Compound & Space group & Case & Method & Remark & Result \\
\hline
polar orthorhombic (Pca21) HfO₂ with V on 6.25% of the cation sites and N on 3.12% of the anion sites & - & stress-free, one quasi-random Hf30V2O62N2 cell & hybrid DFT (HSE06) & not checked against measurements & lattice constant a 5.266 Å; lattice constant b 5.015 Å; lattice constant c 5.055 Å \\
underdense amorphous InGaZnO₄ of density 5.53 g/cm³ & - & In atom (bonded to 5 O; 3.62 Å from the defect) at an O vacancy holding two H (charge 0; as two H on metals; the missing O was bonded to 2 In and 2 Zn; nearest metals In at 2.0 Å, Zn at 2.2 Å, In at 2.3 Å, Zn at 2.5 Å and Zn at 3.5 Å) & HSE06 on r2SCAN geometries & such values missed their lab check, which had only other elements; a learned potential made the glass; the sign means little, as η is near 1 & quadrupole coupling C_Q of ¹¹⁵In -225 MHz \\
the reaction BCl* → B* + Cl* on Rh(111) & - & - & RPBE//rev-vdW-DF2 & - & activation barrier from the adsorbed reactant 1.33 eV \\
amorphous SiO2 with 2.1 OSiMe3 and 2.1 OH per nm² & - & O atom (in O4Ru; bonded to Ru; one of 2 alike) of reacted RuO4 (turned into CH3O4Ru (with CH3 from the slab, on Si)), coverage 0.69 per nm² & r2SCAN on r2SCAN+rVV10 geometries & one small patch, and a learned potential made the glass; the surface is metastable, as it has a lower form; other products may be lower & Bader charge of O (ground state) -0.64 e; Bader charge of O (with the core hole, counting its charge) -0.43 e; adsorbate's gain of Bader electrons with the core hole (which overstates the charge transfer) 0.28 \\
Y₃Pd₄ & No. 148 & r2SCAN structure & r2SCAN with spin–orbit coupling & - & mean Fermi velocity 4.42 ×10⁵ m/s \\
alpha-Al₂O₃ & No. 167 & C incorporated on the O sublattice next to Ca incorporated on the Al sublattice, charge +1, C1 symmetry, local vibrational mode: the 2nd highest of 2 & HSE06 at r2SCAN's lattice & its lab check passed, but had no case like this & harmonic wavenumber (80-site cell, one k-point) 993 cm-1 \\
Ru & P63/mmc & close-packed steps (A and B in turn) on the (0001) surface, unreconstructed, one layer high, from the vicinal (0 1 -1 12) surface with terraces 14.0 Å wide, mean of two alternating steps & r2SCAN+rVV10 on rescaled PBEsol geometries & this method missed its lab check; not converged with the slab's thickness or the k-mesh & step formation energy per period 618 meV; step formation energy per length 228.7 meV/Å \\
gaseous InCl2(NH3) & - & name: amminedichloroindium & binary-encounter-Bethe (BEB) theory on Hartree-Fock orbitals with an ωB97M-V threshold & not checked against measurements & total electron-impact ionization cross section at 70 eV 13.3 Å²; total electron-impact ionization cross section at 100 eV 12.9 Å²; total electron-impact ionization cross section at 200 eV 10.2 Å²; total electron-impact ionization cross section at 500 eV 6.11 Å²; total electron-impact ionization cross section at 1000 eV 3.74 Å² \\
CuAu-ordered GaAlAs₂ & No. 115 & N in an interstitial position, an ordered alloy & hybrid DFT (HSE06) & a lower state may be missing; a charge may not be stable; this method missed its lab check & highest stable charge 1 e \\
polar orthorhombic (Pca21) Hf0.5Zr0.5O2 with Ga on 12.5% of the cation sites and Nb on 12.5% of the cation sites & - & stress-free, one quasi-random Hf12Zr12Ga4Nb4O64 cell, single domain, axis 1 the long one and 3 along the polarization as counted from fluorite & DFT (PBEsol) & not checked against measurements; functionals disagree widely & piezoelectric constant d33,f of a clamped film (along c) -5.39 pm/V \\
gas-phase dissociative ionization e⁻ + SiMe3(nPr) → SiMe2(nPr) + CH3⁺ + 2 e⁻ & - & - & B2GP-PLYP-D3(BJ)//ωB97X-D3(BJ) & not checked against measurements & thermochemical threshold energy at 0 K 13.64 eV \\
gas-phase dissociative ionization e⁻ + α-terpinene → C10H15⁺ (SMILES C[C](C)C1=CC=C(C)CC1) + H + 2 e⁻ & - & parent molecule: 1-isopropyl-4-methyl-1,3-cyclohexadiene & B2GP-PLYP-D3(BJ)//ωB97X-D3(BJ) & this method's mean absolute error is over its lab check's limit & thermochemical threshold energy at 0 K 9.22 eV \\
amorphous Ga2O3 & - & Ga atom (bonded to 4 O; 2.75 Å from the defect) at an O vacancy holding two H (charge +2; as one H on metal and a hydroxyl; the missing O was bonded to 3 Ga; nearest metals Ga at 1.8 Å, Ga at 1.8 Å, Ga at 2.6 Å, Ga at 3.1 Å and Ga at 3.5 Å) & DFT (r2SCAN) & such values missed their lab check; a learned potential made the glass & quadrupole coupling C_Q of ⁷¹Ga -32.4 MHz; field-gradient asymmetry η 0.74 \\
gas-phase reaction Hf(OMe)4 + H2S → Hf(OMe)3(SH) + MeOH & - & - & ωB97M-V//PBE0-D3(BJ) & not checked against measurements & reaction enthalpy at 298 K 34.1 kJ/mol; Gibbs energy of reaction at 298 K and 1 bar 26 kJ/mol; Gibbs energy of reaction at 500 K and 1 bar 19 kJ/mol; Gibbs energy of reaction at 700 K and 1 bar 11 kJ/mol \\
gas-phase dissociation tfac → CH3C(O)CHCO + CF3 & - & parent molecule: the neutral radical of the trifluoroacetylacetonato ligand & r2SCAN-D4//ωB97X-D3(BJ) & not checked against measurements & bond dissociation energy at 0 K 1.09 eV \\
Lu₂Au₂In & No. 127 & r2SCAN structure & r2SCAN + Boltzmann transport with a constant relaxation time & this method missed its lab check on Hall coefficients for a constant mean free path; so anisotropic that a polycrystal's value can lie far from the mean & ordinary weak-field Hall coefficient at 295 K (negative if electron-like) (field along a) 0.976 ×10⁻¹⁰ m³/C; ordinary weak-field Hall coefficient at 295 K (negative if electron-like) (field along c) -1.42 ×10⁻¹⁰ m³/C; ordinary weak-field Hall coefficient at 295 K (negative if electron-like) (averaged over directions) 0.178 ×10⁻¹⁰ m³/C \\
amorphous multicomponent oxide with In, Ga and Zn cations in a mole ratio of 1:3:2 & - & Ga atom (bonded to 5 O; 3.91 Å from the defect) at an O vacancy (charge 0; the missing O was bonded to 2 In, 1 Ga and 1 Zn; nearest metals In at 1.4 Å, Ga at 1.6 Å, In at 2.5 Å, Zn at 2.6 Å and Ga at 3.7 Å) & HSE06 on r2SCAN geometries & such values missed their lab check; a learned potential made the glass; the sign means little, as η is near 1 & quadrupole coupling C_Q of ⁷¹Ga -11.2 MHz \\
amorphous In-Zn oxide (In:Zn = 1:5) & - & Zn atom (bonded to 5 O; to 4 O without the defect; 2.46 Å from the defect) at an O vacancy holding two H (charge +2; as one H on metal and a hydroxyl; the missing O was bonded to 1 In and 3 Zn; nearest metals Zn at 1.9 Å, Zn at 2.2 Å, In at 2.3 Å, Zn at 2.8 Å and Zn at 3.1 Å) & HSE06 on r2SCAN geometries & such values missed their lab check; a learned potential made the glass & quadrupole coupling C_Q of ⁶⁷Zn 16.0 MHz \\
diffusion of the W vacancy along the (211) twin boundary in C11b WSi2 & - & - & DFT (r2SCAN) & not checked against measurements; may depend on the cell's width & segregation energy from the same defect in bulk WSi2 (negative if bound) -0.54 eV \\
cristobalite-like GeSe₂ & No. 122 & Mo incorporated on the Ge sublattice & hybrid DFT (HSE06) & - & emission width at 300 K (electron capture at charge +1) 0.31 eV \\
LaSi₂ & No. 141 & off-center Cl_Si & DFT (PBEsol) & not checked against measurements & formation energy relative to that of Cl's most stable site (extreme La-rich limit, where a native defect costs no energy) 0.00 eV; formation energy relative to that of Cl's most stable site (extreme Si-rich limit, where a native defect costs no energy) 1.53 eV; formation energy relative to that of Cl's most stable site (chemical potentials midway between their two extremes) 0.00 eV \\
[Ru(C₆H₄O₂)(H₂O)₄](aq) & - & octahedral, singlet, ligand bound by 2 phenolic O; ligand, in any protonation state: catecholate & ωB97M-V/SMD//B3LYP-D4 with 12 explicit outer waters & - & total intrinsic atomic orbital charge on the outer waters 0.01 e \\
borophosphosilicate glass with a 3:2:14 molar ratio of boron to phosphorus to silicon (model composition Si₂₈B₆P₄O₇₅) & - & reaction Si-O + H2 → Si-H + H-O of one molecule with one Si-O bond, at the bond with the lowest transition state found & r2SCAN+rVV10 & barely checked against measurements; the glass is a bond-switching model; probably about 0.2 eV too low, to judge by coupled cluster on molecules; a higher saddle may lie on the way & activation barrier (from the molecule's lowest state beside the bond) 1.53 eV \\
otherwise hydrogen-terminated Si(001) 2x1 surface & - & reaction PH3(g) → PH2* + H* (dissociative adsorption) at the two atoms of one dimer (bare Si and bare Si), 2.36 nm² cell & rev-vdW-DF2//r2SCAN+rVV10 & r2SCAN+rVV10 missed its lab check on barriers & activation barrier (from the adsorbed state) 0.58 eV; transition-state energy (relative to the separated reactants) -0.41 eV; reverse barrier 1.87 eV \\